Relaxed structures from a DFT study of Sb on Ru's site at the basal ⟨a⟩ edge dislocation in Ru (P63/mmc)

They can include metastable forms and reference structures, such as a clean host or a free molecule. Learned potentials proposed many of the starting structures, and made any amorphous part.

The defect in the dipole's cell (Ru743Sb), relaxed in PBEsol with the first 498 atoms held:
744
Lattice="41.8698 0 0 0.0729 25.5336 2.3305 0 0 9.3219" pbc="T T T"
Ru 9.901 5.577 0.554
Ru 4.471 1.298 0.74
Ru 15.733 1.311 0.733
Ru 7.262 1.406 0.698
Ru 10.095 1.443 0.69
Ru 12.938 1.419 0.696
Ru 4.173 5.471 0.749
Ru 16.022 5.474 0.738
Ru 7.103 5.578 0.681
Ru 13.245 5.621 0.669
Ru 40.768 1.008 0.784
Ru 1.676 1.15 0.764
Ru 18.534 1.159 0.763
Ru 32.416 4.92 0.789
Ru 26.981 4.971 0.786
Ru 35.134 4.976 0.785
Ru 24.264 5.072 0.781
Ru 37.849 5.077 0.781
Ru 21.541 5.201 0.775
Ru 40.57 5.202 0.775
Ru 1.43 5.335 0.768
Ru 18.815 5.339 0.767
Ru 8.628 3.496 1.405
Ru 11.547 3.532 1.365
Ru 0.19 3.17 1.537
Ru 20.036 3.173 1.536
Ru 2.963 3.311 1.514
Ru 17.249 3.324 1.504
Ru 5.788 3.47 1.456
Ru 14.428 3.473 1.461
Ru 31.063 7.032 1.546
Ru 25.691 7.139 1.548
Ru 28.376 7.061 1.546
Ru 33.751 7.065 1.547
Ru 36.436 7.144 1.549
Ru 36.339 11.405 1.531
Ru 38.963 11.541 1.546
Ru 36.548 2.911 1.566
Ru 22.799 3.031 1.552
Ru 39.3 3.033 1.553
Ru 23.013 7.254 1.551
Ru 39.115 7.257 1.551
Ru 20.35 7.39 1.56
Ru 41.782 7.389 1.557
Ru 2.553 7.53 1.575
Ru 17.712 7.539 1.58
Ru 5.15 7.698 1.622
Ru 15.136 7.723 1.636
Ru 20.576 11.691 1.563
Ru 41.578 11.687 1.561
Ru 2.316 11.837 1.58
Ru 17.971 11.848 1.583
Ru 4.92 11.984 1.602
Ru 15.368 11.998 1.605
Ru 7.533 12.089 1.621
Ru 10.146 12.115 1.636
Ru 12.755 12.094 1.623
Ru 41.43 16 1.55
Ru 2.19 16.139 1.56
Ru 18.112 16.15 1.561
Ru 4.835 16.262 1.568
Ru 7.493 16.35 1.574
Ru 15.468 16.273 1.569
Ru 10.153 16.38 1.577
Ru 12.812 16.356 1.575
Ru 7.663 7.888 1.708
Ru 12.62 7.874 1.74
Ru 10.159 7.818 1.769
Ru 11.422 5.6 2.842
Ru 8.68 5.588 2.918
Ru 8.665 1.425 3.028
Ru 11.523 1.447 3.008
Ru 14.332 1.374 3.049
Ru 5.598 5.536 3.048
Ru 39.378 0.937 3.123
Ru 0.287 1.079 3.105
Ru 19.927 1.083 3.104
Ru 3.072 1.224 3.084
Ru 17.135 1.235 3.081
Ru 5.876 1.366 3.051
Ru 33.775 4.941 3.117
Ru 25.622 5.018 3.114
Ru 36.492 5.023 3.114
Ru 22.904 5.135 3.109
Ru 39.209 5.138 3.109
Ru 0.062 5.268 3.103
Ru 20.179 5.269 3.102
Ru 2.804 5.402 3.094
Ru 17.424 5.408 3.087
Ru 14.637 5.551 3.055
Ru 28.409 9.181 3.082
Ru 31.069 9.156 3.08
Ru 33.728 9.185 3.083
Ru 25.753 9.265 3.088
Ru 36.386 9.271 3.089
Ru 23.11 9.389 3.096
Ru 39.031 9.393 3.096
Ru 20.483 9.535 3.108
Ru 41.662 9.532 3.106
Ru 2.405 9.682 3.123
Ru 17.877 9.694 3.126
Ru 38.906 13.695 3.076
Ru 20.646 13.848 3.094
Ru 41.514 13.845 3.095
Ru 2.259 13.991 3.11
Ru 18.035 14.002 3.112
Ru 4.883 14.128 3.126
Ru 15.413 14.139 3.127
Ru 7.516 14.218 3.138
Ru 12.781 14.225 3.141
Ru 10.149 14.255 3.145
Ru 41.309 18.143 3.099
Ru 2.106 18.274 3.105
Ru 18.208 18.285 3.106
Ru 4.784 18.389 3.108
Ru 15.529 18.399 3.109
Ru 7.47 18.469 3.11
Ru 10.157 18.503 3.111
Ru 12.845 18.476 3.11
Ru 41.029 22.362 3.119
Ru 1.918 22.499 3.104
Ru 18.419 22.509 3.104
Ru 4.67 22.621 3.091
Ru 15.664 22.633 3.09
Ru 7.418 22.709 3.08
Ru 10.166 22.745 3.076
Ru 12.916 22.717 3.08
Ru 4.992 9.849 3.151
Ru 15.295 9.866 3.158
Ru 7.577 9.971 3.202
Ru 10.145 9.992 3.228
Ru 12.716 9.982 3.209
Ru 10.095 3.496 3.707
Ru 12.965 3.523 3.729
Ru 4.374 3.387 3.818
Ru 15.847 3.402 3.819
Ru 7.219 3.535 3.766
Ru 6.004 24.78 3.836
Ru 14.339 24.794 3.835
Ru 8.776 24.852 3.818
Ru 11.563 24.857 3.816
Ru 37.924 2.969 3.89
Ru 21.42 3.101 3.875
Ru 40.679 3.101 3.876
Ru 1.574 3.241 3.858
Ru 18.645 3.248 3.851
Ru 29.719 7.038 3.877
Ru 32.407 7.041 3.877
Ru 27.032 7.095 3.877
Ru 35.094 7.098 3.878
Ru 24.351 7.192 3.88
Ru 37.776 7.198 3.88
Ru 21.679 7.32 3.885
Ru 40.451 7.322 3.884
Ru 1.236 7.458 3.894
Ru 19.028 7.463 3.896
Ru 3.858 7.61 3.922
Ru 16.419 7.627 3.931
Ru 37.652 11.47 3.869
Ru 21.881 11.614 3.884
Ru 40.271 11.614 3.884
Ru 1.012 11.762 3.901
Ru 19.273 11.769 3.903
Ru 3.618 11.914 3.922
Ru 16.671 11.926 3.925
Ru 6.225 12.043 3.942
Ru 14.065 12.057 3.946
Ru 40.121 15.926 3.873
Ru 0.873 16.07 3.886
Ru 19.427 16.079 3.886
Ru 3.511 16.205 3.895
Ru 16.792 16.215 3.895
Ru 6.163 16.311 3.901
Ru 14.141 16.321 3.902
Ru 8.823 16.374 3.906
Ru 11.482 16.376 3.906
Ru 0.649 20.329 3.881
Ru 3.369 20.455 3.876
Ru 16.955 20.466 3.876
Ru 6.086 20.557 3.871
Ru 8.803 20.618 3.868
Ru 11.521 20.618 3.868
Ru 14.239 20.567 3.871
Ru 39.541 24.381 3.892
Ru 0.451 24.524 3.873
Ru 19.899 24.53 3.872
Ru 3.228 24.663 3.855
Ru 17.116 24.674 3.852
Ru 6.408 7.809 3.983
Ru 13.884 7.835 4.021
Ru 8.841 12.116 3.961
Ru 11.449 12.112 3.962
Ru 8.9 7.882 4.086
Ru 11.399 7.853 4.086
Ru 10.269 5.571 5.209
Ru 13.051 5.58 5.301
Ru 40.768 1.008 5.445
Ru 1.677 1.151 5.426
Ru 18.533 1.158 5.423
Ru 4.471 1.296 5.399
Ru 15.732 1.314 5.398
Ru 7.263 1.408 5.362
Ru 10.099 1.441 5.35
Ru 12.938 1.415 5.354
Ru 32.417 4.917 5.449
Ru 26.981 4.971 5.446
Ru 35.133 4.976 5.447
Ru 24.264 5.072 5.442
Ru 37.85 5.078 5.442
Ru 21.542 5.2 5.436
Ru 40.57 5.203 5.437
Ru 1.424 5.335 5.429
Ru 18.805 5.34 5.428
Ru 4.2 5.466 5.408
Ru 16.055 5.485 5.403
Ru 6.974 5.611 5.356
Ru 27.08 9.217 5.416
Ru 29.738 9.161 5.411
Ru 32.398 9.161 5.412
Ru 35.058 9.222 5.416
Ru 24.429 9.324 5.422
Ru 37.711 9.328 5.423
Ru 21.794 9.461 5.431
Ru 40.349 9.462 5.431
Ru 1.101 9.605 5.444
Ru 19.177 9.613 5.447
Ru 40.21 13.77 5.416
Ru 0.951 13.918 5.433
Ru 19.341 13.926 5.434
Ru 3.57 14.062 5.449
Ru 0.77 18.21 5.434
Ru 3.444 18.335 5.437
Ru 16.87 18.346 5.438
Ru 6.126 18.435 5.439
Ru 14.188 18.442 5.44
Ru 8.813 18.493 5.441
Ru 11.502 18.498 5.441
Ru 0.54 22.431 5.442
Ru 3.295 22.563 5.428
Ru 17.041 22.574 5.428
Ru 6.044 22.671 5.416
Ru 8.793 22.734 5.408
Ru 11.54 22.739 5.406
Ru 14.29 22.681 5.415
Ru 3.703 9.761 5.466
Ru 16.585 9.782 5.469
Ru 6.28 9.925 5.505
Ru 14.003 9.938 5.516
Ru 16.725 14.076 5.45
Ru 6.198 14.183 5.463
Ru 8.833 14.246 5.474
Ru 14.098 14.19 5.466
Ru 11.465 14.251 5.474
Ru 8.864 9.995 5.552
Ru 11.425 9.997 5.553
Ru 8.654 3.524 6.037
Ru 5.778 3.46 6.131
Ru 11.563 3.492 6.06
Ru 14.411 3.491 6.104
Ru 10.173 24.868 6.145
Ru 36.549 2.911 6.227
Ru 22.8 3.03 6.213
Ru 39.301 3.033 6.214
Ru 0.189 3.17 6.199
Ru 20.034 3.174 6.195
Ru 2.968 3.313 6.171
Ru 17.253 3.323 6.17
Ru 31.063 7.032 6.207
Ru 25.691 7.139 6.209
Ru 28.375 7.061 6.207
Ru 33.75 7.065 6.208
Ru 36.436 7.144 6.209
Ru 23.013 7.254 6.212
Ru 39.115 7.258 6.212
Ru 20.35 7.39 6.219
Ru 41.782 7.389 6.219
Ru 2.556 7.528 6.234
Ru 17.717 7.541 6.242
Ru 36.338 11.404 6.192
Ru 38.963 11.541 6.207
Ru 20.576 11.691 6.224
Ru 41.578 11.687 6.222
Ru 2.316 11.837 6.241
Ru 17.971 11.849 6.244
Ru 41.43 15.999 6.211
Ru 2.19 16.139 6.221
Ru 18.112 16.15 6.222
Ru 4.835 16.262 6.229
Ru 7.493 16.349 6.235
Ru 15.468 16.273 6.23
Ru 10.152 16.38 6.238
Ru 12.812 16.356 6.235
Ru 41.158 20.264 6.215
Ru 2.01 20.394 6.209
Ru 18.316 20.404 6.209
Ru 4.727 20.509 6.204
Ru 15.597 20.52 6.204
Ru 7.445 20.594 6.2
Ru 10.162 20.626 6.198
Ru 12.879 20.6 6.2
Ru 40.931 24.453 6.213
Ru 1.84 24.595 6.194
Ru 18.507 24.604 6.193
Ru 4.617 24.726 6.174
Ru 15.727 24.736 6.174
Ru 7.388 24.823 6.159
Ru 12.949 24.831 6.153
Ru 5.148 7.696 6.282
Ru 15.139 7.734 6.302
Ru 4.92 11.984 6.263
Ru 15.369 11.998 6.266
Ru 7.533 12.088 6.28
Ru 10.145 12.115 6.297
Ru 12.755 12.094 6.286
Ru 10.139 7.82 6.431
Ru 7.669 7.877 6.381
Ru 12.633 7.89 6.387
Ru 8.727 5.606 7.514
Ru 11.46 5.591 7.553
Ru 3.073 1.223 7.745
Ru 17.135 1.237 7.741
Ru 5.872 1.363 7.715
Ru 8.673 1.441 7.674
Ru 11.529 1.432 7.689
Ru 14.325 1.382 7.705
Ru 5.578 5.539 7.727
Ru 14.614 5.551 7.693
Ru 28.409 9.181 7.743
Ru 31.068 9.156 7.74
Ru 33.728 9.184 7.744
Ru 25.753 9.266 7.749
Ru 38.906 13.695 7.737
Ru 7.418 22.709 7.742
Ru 10.167 22.744 7.737
Ru 12.915 22.716 7.74
Ru 39.378 0.937 7.785
Ru 0.286 1.079 7.766
Ru 19.926 1.083 7.765
Ru 33.775 4.941 7.779
Ru 25.622 5.018 7.775
Ru 36.492 5.023 7.775
Ru 22.904 5.135 7.77
Ru 39.209 5.138 7.77
Ru 0.06 5.268 7.764
Ru 20.178 5.269 7.763
Ru 2.807 5.401 7.752
Ru 17.427 5.41 7.752
Ru 36.386 9.271 7.75
Ru 23.109 9.389 7.757
Ru 39.031 9.393 7.757
Ru 20.483 9.535 7.768
Ru 41.662 9.532 7.768
Ru 2.405 9.682 7.783
Ru 17.878 9.694 7.788
Ru 4.992 9.846 7.812
Ru 15.296 9.871 7.82
Ru 20.646 13.849 7.755
Ru 41.515 13.844 7.756
Ru 2.259 13.991 7.771
Ru 18.035 14.002 7.772
Ru 4.883 14.127 7.786
Ru 15.413 14.14 7.789
Ru 7.516 14.219 7.8
Ru 12.781 14.225 7.801
Ru 10.149 14.255 7.806
Ru 41.309 18.143 7.761
Ru 2.105 18.275 7.767
Ru 18.207 18.285 7.767
Ru 4.785 18.389 7.769
Ru 15.53 18.399 7.77
Ru 7.469 18.47 7.771
Ru 10.158 18.503 7.772
Ru 12.845 18.476 7.771
Ru 41.028 22.362 7.781
Ru 1.919 22.499 7.765
Ru 18.419 22.508 7.765
Ru 4.671 22.622 7.751
Ru 15.664 22.633 7.752
Ru 7.572 9.978 7.861
Ru 10.147 9.992 7.889
Ru 12.711 9.979 7.872
Ru 7.233 3.523 8.403
Ru 10.09 3.501 8.373
Ru 12.978 3.547 8.415
Ru 21.419 3.101 8.536
Ru 40.678 3.101 8.538
Ru 1.576 3.241 8.517
Ru 18.647 3.249 8.515
Ru 4.365 3.387 8.488
Ru 15.836 3.402 8.469
Ru 29.719 7.039 8.538
Ru 32.407 7.04 8.538
Ru 27.032 7.094 8.539
Ru 35.094 7.1 8.539
Ru 24.351 7.193 8.541
Ru 37.776 7.197 8.541
Ru 21.679 7.32 8.545
Ru 40.451 7.322 8.545
Ru 37.652 11.469 8.53
Ru 21.881 11.613 8.545
Ru 40.271 11.614 8.545
Ru 40.12 15.926 8.534
Ru 0.873 16.071 8.547
Ru 19.428 16.078 8.547
Ru 0.649 20.33 8.542
Ru 3.37 20.455 8.537
Ru 16.956 20.466 8.537
Ru 6.086 20.557 8.532
Ru 8.803 20.615 8.529
Ru 11.521 20.622 8.529
Ru 14.238 20.566 8.532
Ru 0.45 24.524 8.534
Ru 19.899 24.531 8.533
Ru 3.229 24.663 8.515
Ru 17.116 24.675 8.513
Ru 6.003 24.781 8.498
Ru 8.778 24.85 8.479
Ru 14.338 24.793 8.495
Ru 11.565 24.858 8.479
Ru 37.923 2.969 8.551
Ru 1.237 7.458 8.554
Ru 19.03 7.463 8.559
Ru 3.858 7.607 8.583
Ru 16.42 7.631 8.595
Ru 1.012 11.762 8.562
Ru 19.273 11.769 8.564
Ru 3.618 11.912 8.583
Ru 16.671 11.928 8.587
Ru 6.224 12.047 8.604
Ru 8.841 12.112 8.62
Ru 11.449 12.118 8.625
Ru 14.064 12.053 8.607
Ru 3.511 16.204 8.556
Ru 16.792 16.216 8.557
Ru 6.163 16.312 8.562
Ru 14.141 16.32 8.564
Ru 8.823 16.373 8.567
Ru 11.483 16.377 8.567
Ru 39.541 24.382 8.554
Ru 6.411 7.811 8.66
Ru 13.888 7.837 8.66
Ru 8.905 7.877 8.739
Ru 11.405 7.865 8.753
Ru 27.08 9.218 10.076
Ru 29.738 9.159 10.072
Ru 32.398 9.162 10.073
Ru 35.058 9.221 10.077
Ru 24.429 9.323 10.083
Ru 37.71 9.328 10.084
Ru 21.794 9.461 10.093
Ru 40.349 9.461 10.092
Ru 1.102 9.605 10.105
Ru 19.177 9.613 10.107
Ru 3.701 9.763 10.126
Ru 16.581 9.779 10.133
Ru 40.21 13.77 10.077
Ru 0.951 13.918 10.094
Ru 19.341 13.926 10.095
Ru 3.57 14.063 10.11
Ru 16.725 14.075 10.112
Ru 6.198 14.181 10.124
Ru 8.833 14.248 10.134
Ru 11.465 14.249 10.136
Ru 14.098 14.192 10.126
Ru 0.77 18.21 10.094
Ru 3.444 18.335 10.098
Ru 16.87 18.346 10.099
Ru 6.126 18.434 10.101
Ru 14.188 18.444 10.101
Ru 8.813 18.495 10.102
Ru 11.502 18.497 10.102
Ru 0.54 22.431 10.102
Ru 3.295 22.563 10.089
Ru 17.041 22.575 10.089
Ru 6.044 22.671 10.077
Ru 8.793 22.735 10.068
Ru 11.541 22.739 10.069
Ru 14.289 22.68 10.076
Ru 6.283 9.923 10.167
Ru 14.004 9.938 10.177
Ru 8.863 10.001 10.21
Ru 11.424 9.991 10.218
Ru 4.617 24.724 10.837
Ru 15.725 24.739 10.833
Ru 7.392 24.823 10.816
Ru 12.953 24.833 10.817
Ru 10.167 24.869 10.807
Ru 41.159 20.264 10.876
Ru 2.01 20.394 10.87
Ru 18.316 20.404 10.87
Ru 4.728 20.509 10.865
Ru 15.597 20.52 10.865
Ru 7.445 20.593 10.861
Ru 10.162 20.626 10.859
Ru 12.88 20.6 10.861
Ru 40.932 24.453 10.874
Ru 1.84 24.595 10.855
Ru 18.506 24.604 10.854
Ru 29.664 0.647 0.818
Ru 26.893 0.726 0.812
Ru 32.448 0.674 0.82
Ru 35.224 0.761 0.812
Ru 24.104 0.864 0.798
Ru 37.998 0.878 0.798
Ru 21.318 1.011 0.782
Ru 29.699 4.912 0.783
Ru 28.436 11.303 1.522
Ru 31.07 11.273 1.518
Ru 33.708 11.309 1.525
Ru 25.804 11.393 1.534
Ru 23.184 11.535 1.548
Ru 28.489 15.539 1.47
Ru 31.063 15.511 1.461
Ru 33.639 15.561 1.493
Ru 25.912 15.661 1.51
Ru 36.215 15.707 1.522
Ru 23.333 15.842 1.538
Ru 38.812 15.853 1.539
Ru 28.31 2.805 1.569
Ru 31.052 2.779 1.57
Ru 33.799 2.825 1.568
Ru 25.561 2.899 1.561
Ru 20.732 16.003 1.552
Ru 28.455 13.425 3.046
Ru 31.071 13.395 3.039
Ru 28.555 17.603 2.991
Ru 31.037 17.599 2.961
Ru 33.531 17.674 3.015
Ru 26.052 17.809 3.034
Ru 28.282 0.675 3.146
Ru 33.838 0.716 3.145
Ru 25.498 0.792 3.134
Ru 36.612 0.818 3.135
Ru 22.711 0.938 3.119
Ru 28.342 4.931 3.115
Ru 31.056 4.902 3.116
Ru 33.687 13.446 3.052
Ru 25.844 13.533 3.059
Ru 36.297 13.555 3.063
Ru 23.246 13.688 3.078
Ru 36.058 17.857 3.066
Ru 23.487 17.996 3.085
Ru 38.666 18.003 3.09
Ru 20.862 18.149 3.099
Ru 23.949 22.222 3.136
Ru 38.28 22.227 3.132
Ru 21.175 22.369 3.117
Ru 31.055 0.648 3.152
Ru 32.669 21.991 3.195
Ru 26.766 22.056 3.173
Ru 35.496 22.098 3.169
Ru 29.718 21.975 3.293
Ru 29.781 15.5 3.8
Ru 32.345 15.528 3.801
Ru 27.201 15.588 3.82
Ru 34.929 15.624 3.844
Ru 26.937 2.846 3.895
Ru 29.681 2.782 3.903
Ru 32.425 2.796 3.901
Ru 35.176 2.868 3.896
Ru 24.182 2.962 3.885
Ru 27.119 11.339 3.858
Ru 29.753 11.277 3.852
Ru 32.39 11.286 3.852
Ru 35.024 11.354 3.86
Ru 24.493 11.46 3.87
Ru 24.626 15.754 3.861
Ru 37.513 15.78 3.863
Ru 22.036 15.925 3.876
Ru 25.137 20.059 3.906
Ru 37.083 20.069 3.902
Ru 22.387 20.201 3.888
Ru 39.807 20.195 3.89
Ru 19.67 20.339 3.882
Ru 28.299 24.079 3.942
Ru 31.157 24.071 3.933
Ru 33.975 24.129 3.927
Ru 25.486 24.223 3.904
Ru 36.773 24.254 3.907
Ru 22.68 24.384 3.887
Ru 27.864 19.869 4.002
Ru 34.281 19.962 3.961
Ru 31.532 19.863 4.087
Ru 32.283 17.604 5.302
Ru 27.307 17.681 5.336
Ru 29.782 17.678 5.265
Ru 21.318 1.011 5.443
Ru 29.699 4.911 5.446
Ru 29.764 13.406 5.373
Ru 32.379 13.412 5.377
Ru 27.147 13.47 5.384
Ru 34.993 13.494 5.389
Ru 24.544 13.606 5.399
Ru 37.599 13.625 5.402
Ru 21.945 13.768 5.417
Ru 34.781 17.76 5.369
Ru 24.781 17.91 5.395
Ru 37.358 17.933 5.409
Ru 22.178 18.076 5.423
Ru 39.983 18.071 5.428
Ru 19.536 18.218 5.434
Ru 19.794 22.44 5.44
Ru 26.889 0.729 5.466
Ru 29.667 0.656 5.481
Ru 32.445 0.678 5.481
Ru 35.227 0.768 5.468
Ru 24.103 0.866 5.457
Ru 37.999 0.878 5.459
Ru 31.21 21.987 5.543
Ru 34.078 22.037 5.525
Ru 25.35 22.144 5.479
Ru 36.892 22.163 5.475
Ru 22.561 22.295 5.457
Ru 39.659 22.294 5.456
Ru 28.258 21.932 5.551
Ru 28.493 15.539 6.132
Ru 31.06 15.511 6.127
Ru 28.308 2.806 6.23
Ru 31.053 2.78 6.234
Ru 33.8 2.827 6.23
Ru 25.561 2.901 6.221
Ru 28.436 11.304 6.184
Ru 31.071 11.273 6.181
Ru 33.707 11.314 6.186
Ru 25.804 11.395 6.195
Ru 23.184 11.535 6.208
Ru 33.64 15.558 6.16
Ru 25.909 15.66 6.177
Ru 36.22 15.701 6.185
Ru 23.334 15.842 6.198
Ru 38.811 15.853 6.201
Ru 20.732 16.003 6.213
Ru 35.716 20.005 6.246
Ru 23.765 20.132 6.224
Ru 38.439 20.133 6.225
Ru 21.027 20.271 6.215
Ru 26.902 24.137 6.244
Ru 35.379 24.193 6.245
Ru 24.078 24.307 6.226
Ru 38.162 24.32 6.229
Ru 21.289 24.458 6.209
Ru 26.514 19.98 6.26
Ru 32.723 19.962 6.34
Ru 29.721 24.045 6.282
Ru 32.571 24.096 6.263
Ru 29.985 19.899 6.442
Ru 28.578 17.643 7.592
Ru 31.013 17.639 7.6
Ru 28.456 13.432 7.709
Ru 31.069 13.406 7.705
Ru 33.686 13.442 7.714
Ru 25.846 13.535 7.722
Ru 36.296 13.558 7.726
Ru 23.246 13.688 7.738
Ru 33.523 17.676 7.659
Ru 26.057 17.815 7.702
Ru 36.054 17.864 7.728
Ru 23.491 17.998 7.743
Ru 31.053 0.648 7.814
Ru 28.281 0.675 7.807
Ru 33.841 0.72 7.808
Ru 25.493 0.798 7.795
Ru 36.613 0.819 7.797
Ru 22.71 0.939 7.781
Ru 28.342 4.931 7.776
Ru 31.056 4.906 7.778
Ru 38.663 18.002 7.752
Ru 20.862 18.149 7.759
Ru 26.765 22.06 7.831
Ru 35.5 22.099 7.821
Ru 23.953 22.222 7.8
Ru 38.278 22.229 7.795
Ru 21.174 22.369 7.777
Ru 29.71 21.943 7.928
Ru 32.668 22.033 7.879
Ru 29.777 15.53 8.449
Ru 24.181 2.963 8.547
Ru 27.119 11.34 8.519
Ru 29.753 11.282 8.51
Ru 32.389 11.284 8.513
Ru 35.024 11.356 8.521
Ru 24.493 11.46 8.531
Ru 32.351 15.52 8.473
Ru 27.202 15.593 8.484
Ru 34.926 15.634 8.504
Ru 24.628 15.757 8.519
Ru 37.512 15.778 8.525
Ru 22.037 15.925 8.537
Ru 22.386 20.202 8.549
Ru 19.671 20.339 8.543
Ru 22.68 24.385 8.548
Ru 26.936 2.848 8.557
Ru 29.681 2.775 8.563
Ru 32.425 2.797 8.563
Ru 35.176 2.867 8.558
Ru 27.879 19.864 8.57
Ru 34.288 19.967 8.592
Ru 25.14 20.061 8.57
Ru 37.084 20.072 8.567
Ru 39.806 20.194 8.551
Ru 28.302 24.098 8.581
Ru 31.141 24.06 8.597
Ru 25.481 24.234 8.564
Ru 33.988 24.153 8.585
Ru 36.772 24.257 8.566
Ru 31.53 19.874 8.676
Ru 29.791 17.649 9.909
Ru 29.763 13.403 10.034
Ru 32.378 13.415 10.041
Ru 27.149 13.473 10.045
Ru 34.993 13.493 10.049
Ru 32.261 17.647 9.961
Ru 27.307 17.698 10.008
Ru 34.778 17.776 10.026
Ru 24.544 13.605 10.059
Ru 37.598 13.626 10.063
Ru 21.945 13.768 10.077
Ru 24.778 17.907 10.054
Ru 37.354 17.936 10.073
Ru 22.176 18.076 10.084
Ru 39.983 18.07 10.088
Ru 19.536 18.218 10.094
Ru 25.358 22.152 10.143
Ru 36.899 22.163 10.14
Ru 22.553 22.296 10.116
Ru 39.66 22.295 10.115
Ru 19.794 22.441 10.102
Ru 28.154 22.013 10.16
Ru 31.276 21.995 10.206
Ru 34.092 22.058 10.17
Ru 26.47 19.967 10.92
Ru 35.687 20.02 10.905
Ru 23.763 20.133 10.881
Ru 38.453 20.131 10.887
Ru 21.026 20.271 10.876
Ru 29.722 24.026 10.937
Ru 32.587 24.106 10.929
Ru 26.881 24.164 10.914
Ru 35.383 24.197 10.908
Ru 24.075 24.309 10.885
Ru 38.164 24.32 10.89
Ru 21.288 24.459 10.871
Sb 29.665 19.945 11.044
Ru 32.999 19.884 10.984
